First-principles data

According to DFT (r2SCAN), Zr3Pt5 in P4/mmm has an average imaginary part of the interband relative permittivity (800–2500 nm) of 23. According to DFT (r2SCAN), tetragonal Hf2RhCu3 in P4mm, tetragonal has an average imaginary part of the interband relative permittivity (800–2500 nm) of 26. According to DFT (r2SCAN), Zr3RhIrIn3 in P-6 has an average imaginary part of the interband relative permittivity (800–2500 nm) of 41. At the DFT (r2SCAN) level, hexagonal ordered Hf0.5Zr0.5Pd2Ga in P-6m2, hexagonal shows an average imaginary part of the interband relative permittivity (800–2500 nm) of 20. According to DFT (r2SCAN), tetragonal Y5Ru2Bi in I4/mcm, tetragonal has an average imaginary part of the interband relative permittivity (800–2500 nm) of 34. According to DFT (r2SCAN), orthorhombic ScPtSi3 in Cmmm, orthorhombic has an average imaginary part of the interband relative permittivity (800–2500 nm) of 28. According to DFT (r2SCAN), tetragonal ordered Hf0.5Zr0.5Ir2Zn in P4/mmm, tetragonal has an average imaginary part of the interband relative permittivity (800–2500 nm) of 44. According to DFT (r2SCAN), orthorhombic V3Mn4Al in Pmmm, orthorhombic has an average imaginary part of the interband relative permittivity (800–2500 nm) of 23. At the DFT (r2SCAN) level, rhombohedral Hf2Al4C5 in R-3m, rhombohedral shows an average imaginary part of the interband relative permittivity (800–2500 nm) of 5.8. According to DFT (r2SCAN), Zr3NbSb in C2/m has an average imaginary part of the interband relative permittivity (800–2500 nm) of 42. According to DFT (r2SCAN), tetragonal Sr2AgZn3Sn4 in P-4m2, tetragonal has an average imaginary part of the interband relative permittivity (800–2500 nm) of 23. At the DFT (r2SCAN) level, Ti3Ru2Pt in P4/mmm shows an average imaginary part of the interband relative permittivity (800–2500 nm) of 33.